DFT results

With r2SCAN, we obtain for Zr8Cu3Zn (P4/mmm) a minimum zirconium–copper bond distance d_min of 2.85 Å and a minimum zirconium–zinc bond distance d_min of 2.91 Å.

With r2SCAN, we obtain for LiAg2PbF8 (P1) a minimum lithium–fluorine bond distance d_min of 1.88 Å, a minimum silver–fluorine bond distance d_min of 2.04 Å and a minimum lead–fluorine bond distance d_min of 2.12 Å.

With r²SCAN+rVV10, we obtain for C10H12N2O3S (No. 2) a minimum hydrogen–nitrogen bond distance d_min of 1.02 Å, a minimum carbon–hydrogen bond distance d_min of 1.08 Å, a minimum oxygen–nitrogen bond distance d_min of 1.25 Å, a minimum carbon–nitrogen bond distance d_min of 1.34 Å, a minimum carbon–oxygen bond distance d_min of 1.36 Å and a minimum C–C interatomic distance of 1.38 Å.

Calculations on Y2FeAl3 (P63/mmc) with r2SCAN yield a minimum iron–aluminum bond distance d_min of 2.69 Å and a minimum yttrium–aluminum bond distance d_min of 3.16 Å.

Calculations on K3AuSe2 (No. 167) with r²SCAN+rVV10 yield a minimum gold–selenium bond distance d_min of 2.43 Å and a minimum potassium–selenium bond distance d_min of 3.28 Å.

With r2SCAN, we obtain for GaRhTaO6 (No. 102) a minimum gallium–oxygen bond distance d_min of 1.95 Å, a minimum tantalum–oxygen bond distance d_min of 1.95 Å and a minimum rhodium–oxygen bond distance d_min of 1.97 Å.

With r²SCAN+rVV10, we obtain for Ce4RuAt5 (No. 12) a minimum cerium–ruthenium bond distance d_min of 2.65 Å and a minimum cerium–astatine bond distance d_min of 3.34 Å.

With r2SCAN, we obtain for BaYMg2 (P4/mmm) a minimum yttrium–magnesium bond distance d_min of 3.31 Å and a minimum barium–magnesium bond distance d_min of 3.79 Å.

With r2SCAN, we obtain for Mn3AsN (No. 140) a minimum manganese–nitrogen bond distance d_min of 2.08 Å and a minimum manganese–arsenic bond distance d_min of 2.59 Å.

With r²SCAN+U, we obtain for V2P3O10 (No. 11) a minimum phosphorus–oxygen bond distance d_min of 1.49 Å and a minimum vanadium–oxygen bond distance d_min of 1.98 Å.

Calculations on W2Co3Rh3 (No. 187) with r2SCAN yield a minimum tungsten–cobalt bond distance d_min of 2.61 Å, a minimum Rh–Rh interatomic distance of 2.62 Å and a minimum tungsten–rhodium bond distance d_min of 2.64 Å.

Calculations on C2H6N2O (No. 19) with r²SCAN+rVV10 yield a minimum hydrogen–nitrogen bond distance d_min of 1.01 Å, a minimum carbon–hydrogen bond distance d_min of 1.09 Å and a minimum carbon–oxygen bond distance d_min of 1.26 Å.

With r2SCAN, we obtain for chromium(III) nitride (CrN) (No. 216) a minimum chromium–nitrogen bond distance d_min of 1.90 Å.

Calculations on TlCuAsO4 (No. 15) with r²SCAN+U yield a minimum arsenic–oxygen bond distance d_min of 1.66 Å, a minimum copper–oxygen bond distance d_min of 1.91 Å and a minimum thallium–oxygen bond distance d_min of 2.56 Å.

With r2SCAN, we obtain for LaCo2GeSi (No. 107) a minimum cobalt–silicon bond distance d_min of 2.28 Å, a minimum cobalt–germanium bond distance d_min of 2.36 Å and a minimum lanthanum–germanium bond distance d_min of 3.20 Å.

Calculations on ScZrAl2 (Pmmm) with r2SCAN yield a minimum zirconium–aluminum bond distance d_min of 2.99 Å and a minimum scandium–aluminum bond distance d_min of 3.00 Å.